| Formula | Symmetry | System | Theory | Remark | Change in cell volume [%] |
|---|---|---|---|---|---|
| Ba$_{2}$CuSi$_{2}$O$_{7}$ | P$\bar{4}$2$_{1}$m | under 6 GPa pressure | hybrid DFT (HSE06) | - | -5.696 |
| ZrTiIr4Cu2 | P4/mmm | at 2 GPa | DFT (r2SCAN) | - | -0.793 |
| CoPd4Zn | P4/mmm | at 3 GPa | DFT (PBEsol) | - | -1.489 |
| CO$_{2}$ | R$\bar{3}$c | under 3 GPa pressure | HSE06+D3 | - | -19.16 |
| SrPtGa2Si | I4mm | at 5 GPa | DFT (r2SCAN) | - | -5.085 |
| SiCl$_{3}$ | R$\bar{3}$ | under 1 GPa pressure | HSE06+D3 | - | -12.12 |
| bcc SF$_{6}$ | Im$\bar{3}$m | under 8 GPa pressure | HSE06+D3 | doubtful: two programs disagree under rev-vdW-DF2 | -21.14 |
| Sn$_{3}$Br$_{2}$I$_{4}$ | P$\bar{3}$m1 | under 2 GPa pressure | r2SCAN+rVV10 | - | -8.733 |
| MoCo2Pt | I4/mmm | at 10 GPa | DFT (PBEsol) | - | -3.454 |
| NaPdAu$_{3}$C$_{6}$N$_{6}$ | P312 | under 16 GPa pressure | DFT (r2SCAN) | - | -24.13 |
| Pb$_{4}$CdS$_{2}$Se$_{3}$ | R3m | under 2 GPa pressure | DFT (PBEsol) | - | -3.069 |
| Zn$_{5}$HgSe$_{3}$Te$_{3}$ | P3m1 | under 1 GPa pressure | DFT (r2SCAN) | - | -1.820 |